Calculated properties

ZrBi2 (space group Pnnm) by r2SCAN+rVV10 -> net magnetic moment 0.00 μB per atom
VMg₂O₃ (space group C2/m), temperature: 300 by Boltzmann equation in r2SCAN+U -> mean width of the phonons, as a share of their frequency, in r2SCAN+U at 300 K 0.6 %
In₂Ti₅Sb (space group I4/mmm) by r2SCAN meta-GGA -> bulk modulus 117 GPa
InZr₄C₂ (space group Cmcm) by phonons alone in r2SCAN, at 300 K -> mean free path of electrons at 300 K in r2SCAN 4.9 nm
Cu₂CaO₄ (space group I4₁/a) by AMSET (on r2SCAN+U's bands) -> mobility of electrons in the photodiode 20.5 cm²/(V s), mobility of holes in the photodiode 4.3 cm²/(V s)
La₂Te (space group I4/mmm) by r2SCAN+rVV10, from the optical spectrum -> plasma energy of the free electrons 3.52 eV
Be₃ZnSe₄ (space group R3m) by HSE06 hybrid DFT -> calculated least direct gap 3.93 eV
Y₂CaO₄ (space group Fd-3m) by r2SCAN meta-GGA -> shear modulus 49 GPa, Young's modulus 131 GPa
GaMg₂AgTe₄ (space group I-42m) by r2SCAN meta-GGA -> calculated band gap 1.71 eV
ZnMg₂N₂ (space group I4/mmm) by MPB, on r2SCAN with the gap of HSE06 -> least pitch of two waveguides at 1550 nm 1548 nm
Au₃Ag₈ (space group C2/m) by r2SCAN, intrinsic part, bands filled at 300 K -> spin Hall conductivity in r2SCAN with the spin along its own flow 91 ħ/e S/cm, spin Hall conductivity in r2SCAN 282 ħ/e S/cm
BaSr4O5 (space group R-3m) by r2SCAN+rVV10 -> net magnetic moment 0.00 μB per atom
Sc₂ZnO₂ (space group I4/mmm) by r2SCAN with the coupling to phonons -> Sommerfeld coefficient γ in r2SCAN, with any correction for spin-orbit coupling 2.56 mJ/(mol K²)
CdCuAgGeSe₄ (space group I-4) by Boltzmann equation in r2SCAN -> share of the lattice thermal conductivity that is tunnelling between modes at 300 K by the Boltzmann equation in r2SCAN 8.82 %, ratio of the best direction's lattice thermal conductivity to the worst's at 300 K by the Boltzmann equation in r2SCAN 1.15, lattice thermal conductivity in its worst direction at 300 K by the Boltzmann equation in r2SCAN 1.14 W/(m K), mean width of the phonons, as a share of their frequency, at 300 K by the Boltzmann equation in r2SCAN 4.65 %, mean lattice thermal conductivity at 300 K by the Boltzmann equation in r2SCAN 1.25 W/(m K)
AlGa₃Ca₃ (space group Imm2), spin-orbit: if heavy by r2SCAN meta-GGA -> phonon-limited resistivity at 300 K along the best direction in r2SCAN, with any correction for spin-orbit coupling 29.79 μΩ cm, ratio of the highest to the lowest resistivity by direction in r2SCAN, with any correction for spin-orbit coupling 4.10, phonon-limited resistivity at 77 K by Ziman's formula 11.34 μΩ cm, rise of the phonon-limited resistivity with temperature at 300 K in r2SCAN, with any correction for spin-orbit coupling 0.347 % per K, Drude lifetime of the electrons at 300 K in r2SCAN, with any correction for spin-orbit coupling 5.0 fs, plasma energy in r2SCAN, with any correction for spin-orbit coupling 4.22 eV
magnesium hafnate (MgHfO₃) (space group R-3), temperature: 300 by Boltzmann equation in r2SCAN -> mean lattice thermal conductivity at 300 K by the Boltzmann equation in r2SCAN 9.37 W/(m K), lattice thermal conductivity in r2SCAN at 300 K in the worst direction 9.30 W/(m K), ratio of the best direction's lattice thermal conductivity to the worst's at 300 K by the Boltzmann equation in r2SCAN 1.02, mean width of the phonons, as a share of their frequency, at 300 K by the Boltzmann equation in r2SCAN 1.70 %, share of the lattice thermal conductivity that is tunnelling between modes at 300 K by the Boltzmann equation in r2SCAN 3.00 %
strontium arsenate (Sr₃(AsO₄)₂) (space group R-3m) by r2SCAN meta-GGA -> net magnetic moment 0.00 μB per atom
Ga₂SbP (space group I-42d) by HSE06 hybrid DFT -> calculated band gap 1.58 eV
Hg3V2O8 (space group Cmce) by r2SCAN meta-GGA -> scattering efficiency of the strongest Raman line above 50 cm⁻¹ 394.7 10⁻⁹ per cm and steradian, scattering efficiency of all the Raman lines above 50 cm⁻¹, longitudinal ones aside 1702.6 10⁻⁹ per cm and steradian, share of the strongest Raman line in the spectrum's area 23 %, highest vibration at Γ, without the longitudinal shift 898 cm⁻¹
PtLuSi(100) surface (space group Pnma) by r2SCAN meta-GGA -> surface energy 1.78 J/m²
211 MAX phase AlTa₂C by r2SCAN meta-GGA -> density 11.66 g/cm³, energy above competing phases 4 meV/atom, states at Fermi level 0.31 per eV per atom [experiment: density 11.46 g/cm³]
MoTaTe₄ (space group Pmn2₁) by Ziman's formula (on r2SCAN's electron-phonon coupling, with PBEsol's spin-orbit correction) -> rise of the phonon-limited resistivity with temperature at 300 K in r2SCAN, with any correction for spin-orbit coupling 0.351 % per K
Mg₄Sb₂O₉ (space group P-3c1) by HSE06 hybrid DFT -> calculated band gap 4.93 eV
AlZr₃N (space group Cmcm) by isotropic Eliashberg theory in r2SCAN -> superconducting temperature by isotropic Eliashberg theory in r2SCAN, with any correction for spin-orbit coupling 0.3 K